When RbNbO3 (P-1) is calculated with DFT (r2SCAN), the electron effective mass is 7.80 m0.

We ran r2SCAN+rVV10 on orthorhombic GeTaTe4 (Cmc21) and found that its atomic volume is 28.3 Å3/atom.